DFT results

DFT (PBE) run on CaBeZnGe2 in P4/nmm, (100) surface, 8.1 Å film (remark: doubtful: it includes the strain energy of another functional's geometry) finished: surface energy σ = 0.7 J/m2
DFT (PBE) run on ferroelectric sodium nitrite, (0 1 0) surface plane, 13.7 Å thick finished: surface energy σ = 0.3 J/m2